Calculated properties

Formula & Symmetry & Case & Functional & Remark & Result \\
\hline
wurtzite GaN & - & Cu_i diffusion, 1+ charge state & DFT-r2SCAN & - & (0 0 1) in-plane migration barrier 0.69 eV; upper bound for the barrier height of long-range 3-D migration 1.05 eV \\
zinc-blende GaP & - & B_i diffusion, 1+ charge state & DFT-HSE06 & - & migration energy barrier for 3D percolation 0.91 eV \\
bixbyite In2O3 & - & N_i diffusion, 3+ charge state & RPA+ on r2SCAN's orbitals & this method missed its lab check & migration energy barrier for 3D percolation 0.93 eV \\
bixbyite Y2O3 & - & V_Y-mediated Fe_Y diffusion, 3- charge state, unpaired electrons: 5 & DFT-r2SCAN & - & migration energy (Em) for three-dimensional transport 2.26 eV; highest solute-jump saddle-point energy Esp 2.05 eV \\
3C-SiC & - & Ge_i diffusion, 4+ charge state & RPA+ on r2SCAN's orbitals & this method missed its lab check & migration energy barrier for 3D percolation 4.06 eV \\
tetragonal SrTiO3 & - & Co_i diffusion, 3+ charge state, unpaired electrons: 2 & DFT-HSE06 & If the spin changes on the way, to 4 unpaired electrons, the barrier in HSE06 could be as low as 1.76 eV & migration energy (Em) for three-dimensional transport 1.89 eV \\
α-quartz SiO2 & - & interstitial vanadium diffusion, 2+ charge state, unpaired electrons: 3 & RPA+ on HSE06's orbitals & this method missed its lab check & barrier height for migration in the [0 0 1] direction 0.42 eV \\
pyrochlore Gd2Ru2O7 & - & vacancy-mediated gadolinium self-diffusion, ion charge: 3, path: the easiest & r2SCAN on a learned potential's paths & - & diffusion energy barrier 2.59 eV \\
hexagonal BN & - & He_i diffusion, neutral charge state & DFT-r2SCAN & - & (0 0 1) in-plane migration barrier 0.26 eV \\
ordered zinc-blende SiGe & - & Pt_i diffusion, neutral charge state & DFT-HSE06 & - & migration energy barrier for 3D percolation 0.53 eV \\
La2O3 & - & Ni migration by the interstitial mechanism, hexagonal, charge 0 & RPA+ on HSE06's orbitals & this method missed its lab check & activation energy for migration in the (0 0 1) plane 0.62 eV \\
zinc-blende ZnSe & - & Sb_i diffusion, 1+ charge state & DFT-HSE06 & this method missed its lab check & migration energy barrier for 3D percolation 0.65 eV \\
β-Si3N4 & - & As_i diffusion, 1- charge state & RPA+ on HSE06's orbitals & this method missed its lab check & barrier height for migration in the [0 0 1] direction 0.36 eV \\
ZnO & - & Zn migration by the vacancy mechanism, wurtzite, charge -2 & RPA+ on r2SCAN's orbitals & not checked against measurements & barrier height for a single migration step of 3.21 Å (shortest jump length) 1.07 eV \\
TlIn5S6 & P21/m & S_i diffusion, path: the easiest & HSE06 on a learned potential's paths & - & diffusion energy barrier 1.54 eV \\
Ruddlesden-Popper Ba2SnO4 & I4/mmm & vacancy-mediated barium self-diffusion, ion charge: 2, path: the easiest & r2SCAN on a learned potential's paths & - & diffusion energy barrier 1.79 eV \\
ordered zinc-blende InGaAs2 & - & Fe_i diffusion, 1+ charge state, unpaired electrons: 3 & RPA+ on HSE06's orbitals & The search reached its limit of time before it had tried every likely hop, so a lower path is likelier than usual; The program warned of gap_may_close & activation energy for migration in the (0 0 1) plane 0.36 eV \\
B1 ScN & - & vacancy-mediated scandium self-diffusion, ion charge: 3, path: the easiest & r2SCAN on a learned potential's paths & - & diffusion energy barrier 3.48 eV \\
rutile SnO2 & - & B_i diffusion, 3+ charge state & RPA+ on r2SCAN's orbitals & this method missed its lab check & barrier height for migration in the [0 0 1] direction 1.01 eV \\
MgGeP2 & I-42d & Mg migration by the vacancy mechanism, charge: 2, path: the easiest & r2SCAN on a learned potential's paths & - & diffusion energy barrier 0.64 eV \\
Y3GaO6 & Cmc21 & vacancy-mediated yttrium self-diffusion, ion charge: 3, path: the easiest & HSE06 on a learned potential's paths & - & diffusion energy barrier 1.80 eV \\
anatase TiO2 & - & Mn_i diffusion, 3+ charge state, unpaired electrons: 4 & CCSD(T) embedded in RPA+ & this method missed its lab check & migration energy barrier for 3D percolation 1.02 eV \\
zinc-blende GaSb & - & Si_i diffusion, 2+ charge state & RPA+ on r2SCAN's orbitals & - & migration energy barrier for 3D percolation 1.37 eV \\
orthorhombic YF3 & - & B_i diffusion, 3+ charge state & DFT-HSE06 & this method missed its lab check & barrier height for migration in the [0 1 0] direction 1.33 eV \\